- the aqueous conversion of [Sc(C5H7O2)(H2O)5]²⁺ (capped trigonal prismatic, singlet, ligand bound by 2 carbonyl O) to [Sc(C5H7O2)(H2O)4]²⁺ (octahedral, singlet, ligand bound by 2 carbonyl O), balanced by liquid water; ligand, in any protonation state: acetylacetonate: ωB97M-V/SMD//B3LYP-D4 with no outer waters (remark: not checked against measurements) standard Gibbs energy change at 25 °C -2.7 kJ/mol
- complex formation equilibrium [Sc(H2O)7]³⁺ + HPO4²⁻ ⇄ [Sc(HPO4)(H2O)5]⁺ + 2 H2O in aqueous medium, ligand, in any protonation state: phosphate: PBE0-D3(BJ)/SMD//B3LYP-D4 with 12 explicit outer waters (remark: the same calculation in ωB97M-V/SMD missed its lab check; the method's mean absolute error on like measurements is 2.2 log units) log10 of the binding constant at 25 °C 9.4